As2 Zn1 (space group P4_32_12), In at the Zn position, sublattice concentration 1/16 by LDA (remark: doubtful: it includes the strain energy of another functional's geometry) → substitutional energy 0.66 eV
In3 Zr1, (100) slab, ~11 Å thick, outermost In replaced by Mg by r2SCAN → calculated band gap 0.00 eV
ordered Mg0.5Cd0.5O(010) slab (space group Pmmn), 4.5-Å-thick slab by PBEsol → IP 5.09 eV
ordered Sn0.125Ge0.4375Si0.4375 (space group Pm), Sb at the Sn position (next to 3 Ge and 1 Si), sublattice concentration 1/4 by GFN1-xTB (tight binding) → calculated energy gap between occupied and unoccupied states 0.000 eV
Ti4Ru5Ge (space group P4/mmm), (110) surface, 8.6 Å film by HISS (remark: doubtful: it includes the strain energy of another functional's geometry) → surface energy per unit area 2.80 J/m²
Zr3TaCr8 (space group Cm), Mo substituting for Zr (next to 12 Cr, 3 Ta and 1 Zr), 1 in 9 by HSE06 → mean density of states in a window of roughly ±0.4 eV centred on EF 0.440 states/eV per atom
Ag9In2Ga (space group P4/mmm) by r2SCAN → lattice parameter along the a axis 4.147 angstrom, lattice constant c 12.48 angstrom
In1 Zn5 Zr6 (space group Immm) by SevenNet-l3i5 (machine-learned potential) → wavenumber of the lowest-lying optical phonon at the Brillouin zone centre (negative if imaginary) 65.78 1/cm
Ba2La6Te3S5 (space group Imm2) by r2SCAN (remark: doubtful: it includes the strain energy of another functional's geometry) → formation energy per atom -2.09 eV/atom
Br1 Cl3 Ge1 Rb2 (space group Fmm2) by r2SCAN → volume 32.7 A^3/atom
Te2 Y1(100) slab (space group P4/nmm), 11.0-Å-thick slab by r²SCAN+SOC (remark: doubtful: it includes the strain energy of another functional's geometry) → surface energy per unit area 0.41 J/m²
I3 Pt1 (space group C2/c), Pd at the Pt position (6-fold site), sublattice concentration 1/8 by HSE06 → calculated widest DOS gap near the Fermi level EF 0.837 eV, calculated energy gap between occupied and unoccupied states 0.837 eV
S5 Te3 V2 W2 (space group Pm), neutral W-on-vanadium antisite (5-fold site), supercell size: 24 atoms by HSE06+D3(BJ) → mean density of states in a window of roughly ±0.4 eV centred on EF 0.307 states/eV per atom
Pd4NiAlP (space group P4/mmm), Zn substituting for Pd, 1 in 16 by PBEsol → substitutional energy 0.99 eV
Ir1 Y3(010) slab (space group Pnma), 4.6-Å-thick slab by HSE06 (remark: doubtful: it includes the strain energy of another functional's geometry) → surface energy per unit area 0.88 J/m²
TiMn2S6 (space group P-3m1), neutral S vacancy (site 2 of 3), 36-atom cell by rVV10 (remark: doubtful: the moment doesn't fit the electron count, so bands are partly filled on this k-mesh) → mean density of states in a window of roughly ±0.4 eV centred on EF 0.453 states/eV per atom, spin polarization near the Fermi level -31.34 %, total spin moment ms of the cell 23.82 μB, maximum local spin moment 2.881 μB
CoPt2Al4 (space group C2/m) by PBEsol → volume 14.5 A^3/atom
Hf2 Nb1 S3 Te3 (space group P3m1) by r²SCAN+D3(BJ) → mean density of states in a window of roughly ±0.4 eV centred on EF 0.402 states/eV per atom
Si2 Te1, Bi at the Te position in a sheet, sublattice concentration 1/8 by TASK (remark: doubtful: the k-mesh, or the interpolation on it, may be too coarse) → work function 3.90 eV
Ag4 Cu1, (001) slab, ~11 Å thick ({103} of the parent tetragonal lattice), outermost Ag replaced by Pd by HSE06 → calculated band gap 0.00 eV
Te4 Zr5 (space group I4/m), Ca at the Zr position (12-fold site), sublattice concentration 1/15 by PBEsol → substitutional energy 1.34 eV
Au12CuIn3 (space group P4/mmm), neutral Au vacancy (site 2 of 5), 32-atom cell by r²SCAN+SOC → mean density of states in a window of roughly ±0.4 eV centred on EF 0.323 states/eV per atom
Al1 Mn1 (space group Pm-3m) by r2SCAN → mean density of states in a window of roughly ±0.2 eV centred on EF 0.518 states/eV per atom, mean Fermi velocity ⟨vF⟩ 5.394 10⁵ m/s, spin polarization near the Fermi level -38.91 %, maximum local spin moment 3.332 μB [observed: Al1 Mn1 (τ, P4/mmm): ordered moment = 1.94 μB (for Mn)]
Co1 Ge1 Nb1(010) slab (space group Pnma), 7.4-Å-thick slab by r2SCAN → average nearest-neighbor distance 2.384 angstrom, film thickness measured between the outermost atomic centers 6.149 angstrom, minimum distance between any two atoms 2.314 angstrom